When Zn3STe2 (P6_3mc) is calculated with DFT-r2SCAN, the electron effective mass is 0.17 mₑ.
When PbAsO2I (Cmcm) is calculated with DFT-PBEsol (remark: doubtful: two programs disagree under PBEsol), the electron effective mass is 0.29 mₑ.
When Cu2In2Te3S (C2) is calculated with DFT-HSE06, the electron effective mass is 0.10 mₑ.
We ran HLE16 on B2CS (I-42d) (remark: doubtful) and found that its electron effective mass is 0.40 mₑ.
We ran HSE03 on In4AlSbP4 (Imm2) and found that its electron effective mass is 0.09 mₑ.
We ran DFT-r2SCAN on HgZn3SeTe3 (P3m1) (remark: doubtful: the gap is so narrow that the bands may be inverted) and found that its electron effective mass is 0.07 mₑ.
We ran DFT-HSE06 on Pb3CdTeS3 (Pmmm) and found that its electron effective mass is 0.21 mₑ.
When Cs4TlI5 (I4) is calculated with DFT-r2SCAN (remark: doubtful), the electron effective mass is 0.66 mₑ.
When Sc3In2YN6 (P2/m) is calculated with DFT (LDA), the electron effective mass is 0.28 mₑ.
We ran vdW-DF-C09 on SrLaLiSSe2 (Cmcm) and found that its electron effective mass is 0.50 mₑ.
We ran DFT-PBEsol on In4GaN5 (R-3m) (remark: doubtful: the gap is so narrow that the bands may be inverted) and found that its electron effective mass is 0.08 mₑ.
We ran vdW-DF2 on AlScIn2N4 (Cm) and found that its electron effective mass is 0.20 mₑ.
When InAlB2N4 (Pm) is calculated with MS1, the electron effective mass is 0.36 mₑ.
We ran r2SCAN+D3(BJ) on CaAu2GeS2Se2 (C2) and found that its electron effective mass is 0.33 mₑ.
When In2AlGaS6 (P1) is calculated with DFT-r2SCAN, the electron effective mass is 0.28 mₑ.
We ran DFT-r2SCAN on MgHg3S4 (I-42m) and found that its electron effective mass is 0.10 mₑ.